Computed values

At the r2SCAN level, the Σ49 (9-14)[11-2] symmetric tilt grain boundary in fcc Ir shows a minimum Ir-Ir distance of 2.36 Å.